| Crystal | Symmetry | Theory | Drude plasma energy ħΩ_p [eV] | √⟨v_F²⟩ [×10⁵ m/s] | ρλ [×10⁻¹⁶ Ω m²] | Minimum plasma energy ħω_p [eV] | Highest plasma frequency ω_p in any direction [eV] | Figure of merit ρλ along the optimal transport axis [×10⁻¹⁶ Ω m²] |
|---|---|---|---|---|---|---|---|---|
| rhombohedral Nb₃C₂ | No. 167 | r²SCAN | 3.91 | 3.65 | 12.7 | 3.17 | 5.08 | 7.77 |
| Ti3Ni7As4 | C2/m | r²SCAN | 2.03 | 1.86 | 24.0 | 1.80 | 2.27 | 19.8 |
| monoclinic ZrRuZn₁₁ | No. 12 | r²SCAN | 3.75 | 4.62 | 17.1 | 3.38 | 4.31 | 13.1 |
| NiIr2 | I4/mmm | r²SCAN | 7.57 | 5.37 | 4.89 | 7.28 | 7.72 | 4.64 |
| Ba2In2Ge2As | C2/m | r²SCAN | 2.49 | 5.44 | 46.7 | 0.94 | 3.20 | 28.2 |
| ScSn3 | Cmcm | r²SCAN | 4.55 | 6.99 | 18.4 | 3.40 | 5.04 | 15.6 |
| orthorhombic ScMg₂Cu | No. 63 | r²SCAN | 3.85 | 4.08 | 14.5 | 3.80 | 3.94 | 13.7 |
| Nb4ZnC2As | P-6m2 | r²SCAN | 3.17 | 4.11 | 21.3 | 3.14 | 3.24 | 20.5 |
| NbC | P63/mmc | r²SCAN | 3.94 | 4.21 | 14.1 | 3.66 | 4.45 | 11.5 |
| trigonal TaCr₃Al₂C₂ | No. 156 | r²SCAN | 2.26 | 2.14 | 23.3 | 0.74 | 2.72 | 16.5 |
| HfRuSi | P-62m | r²SCAN | 4.14 | 5.18 | 15.6 | 2.08 | 6.54 | 6.70 |
| orthorhombic Y₃Ag₄Si₄ | No. 71 | r²SCAN | 2.96 | 5.53 | 33.8 | 2.09 | 3.77 | 23.6 |
| tetragonal Mg₅Ga₃ | No. 140 | r²SCAN | 5.32 | 8.11 | 15.1 | 5.29 | 5.37 | 15.0 |
| monoclinic LaNiAu | No. 12 | r²SCAN | 3.22 | 3.65 | 18.9 | 3.09 | 3.43 | 17.4 |
| orthorhombic La₆Zn₅Sn | No. 65 | r²SCAN | 2.54 | 2.46 | 22.5 | 2.43 | 2.60 | 20.2 |
| orthorhombic MgPd₃Au₂ | No. 65 | r²SCAN | 5.38 | 8.35 | 14.8 | 5.10 | 5.75 | 13.1 |
| orthorhombic Y₄Al₃Sn | No. 25 | r²SCAN | 2.55 | 3.43 | 28.0 | 1.67 | 3.42 | 16.4 |
| hexagonal Hf₄ZnC₂S | No. 187 | r²SCAN | 3.63 | 4.63 | 18.5 | 1.70 | 4.28 | 13.8 |
| orthorhombic Au₅As₃ | No. 38 | r²SCAN | 3.66 | 6.08 | 23.8 | 3.39 | 3.90 | 21.9 |
| trigonal InRhIrO₆ | No. 163 | r²SCAN | 0.87 | 1.33 | 96.3 | 0.76 | 0.92 | 91.7 |
| monoclinic La₆AsTe₃S₂ | No. 12 | r2SCAN+rVV10 | 2.57 | 4.30 | 34.0 | 1.82 | 2.90 | 27.8 |
| NiPd4Al5 | P4/mmm | r²SCAN | 7.37 | 9.50 | 8.80 | 6.93 | 7.58 | 8.31 |
| monoclinic MoCoNi₃ | No. 8 | r²SCAN | 3.04 | 2.25 | 13.4 | 2.74 | 3.36 | 11.1 |
| YFeIrGe2 | I-4m2 | r²SCAN | 2.32 | 2.45 | 25.8 | 2.13 | 2.67 | 23.5 |
| triclinic Ce₂U₃O₁₀ | No. 2 | r2SCAN+U | 0.21 | 0.27 | 326 | 0.13 | 0.28 | 199 |
| monoclinic Ti₄AuSi₄ | No. 12 | r²SCAN | 2.76 | 3.10 | 21.8 | 2.50 | 3.13 | 17.6 |
| rhombohedral HfCu₄Be | No. 160 | r²SCAN | 1.86 | 5.11 | 77.0 | 1.81 | 1.89 | 74.6 |
| SrBi2Cu2O4Te2 | I4/mmm | r2SCAN+rVV10 | 2.72 | 4.07 | 31.7 | 0.80 | 3.28 | 22.4 |
| tetragonal Y₅SiTe₄ | No. 87 | r2SCAN+rVV10 | 3.80 | 5.60 | 20.2 | 3.47 | 4.38 | 17.2 |
| monoclinic La₅Y₇ | No. 12 | r²SCAN | 2.23 | 2.51 | 26.4 | 2.00 | 2.60 | 19.7 |
| tetragonal Ta₂Nb₅W | No. 139 | r²SCAN | 7.46 | 5.72 | 5.35 | 6.69 | 7.82 | 4.77 |
| orthorhombic ErPtZn | No. 62 | r²SCAN | 4.21 | 5.47 | 16.4 | 3.09 | 4.95 | 11.2 |